DFT results

O vacancy with added N near the amorphous Al₂O₃/amorphous InGaZnO₄ interface, 6.4 Å from interface 1 on the amorphous InGaZnO₄ side by HSE (remark: one site in one model; shallow levels aren't counted; the passivant doesn't stay bonded at the defect; includes a wider rearrangement of the stack) -> thermodynamically stable charge state with E_F at the valence band maximum of amorphous InGaZnO₄ 4 e, defect charge state with the Fermi level at the conduction band edge of amorphous InGaZnO₄ -1 e
complex of one oxygen vacancy and 2 hydrogen atoms near the a-SiO₂/a-InGaZnO₄ interface, 2.2 Å from interface 1 on the amorphous InGaZnO₄ side by TASK (remark: one site in one model; shallow levels aren't counted; the passivant doesn't stay bonded at the defect; includes a wider rearrangement of the stack) -> thermodynamically stable charge state with E_F at the valence band maximum of amorphous InGaZnO₄ 4 e, defect charge state with the Fermi level at the conduction band edge of amorphous InGaZnO₄ 2 e